Simulation summary

Crystal	Case	Method	Remark	Shortest S(adsorbate)-Rh(surface) bond length [angstrom]
MeSH adsorbed on bare Rh(111)	coverage 1.01 per nm², intact	RPBE	at best metastable, as a reacted form is lower in r2SCAN+rVV10	2.28